Simulation summary

Crystal	Case	Functional	Remark	Mean static electronic polarisability [Å³]
gaseous Mo(EtCp)2H2	name: bis(ethylcyclopentadienyl)dihydridomolybdenum	ωB97M-V without VV10//ωB97X-D3(BJ)	not checked against measurements	27.9
gaseous Hf(MeCp)2	name: bis(methylcyclopentadienyl)hafnium	ωB97M-V without VV10//ωB97X-D3(BJ)	not checked against measurements; a ground state's spin is unsure	27.5